Simulation summary

r2SCAN0 run on rutile MnF2 [P42/mnm] finished: total magnetic moment per atom = 0.00 μ_B/atom
revPBE run on MoCrSi2 [P2_1], biaxially strained by -1.6% in the (001) plane (remark: doubtful) finished: total magnetic moment per atom = 0.12 μ_B/atom
WC run on FePtGe2 [P2_1], (001) biaxial strain, ε∥ = +2.4%, ε⊥ = 0 finished: total magnetic moment per atom = 0.00 μ_B/atom
DFT-LDA run on TiTaO4 [I-4m2], +3% uniaxial strain parallel to [100] finished: total magnetic moment per atom = 0.08 μ_B/atom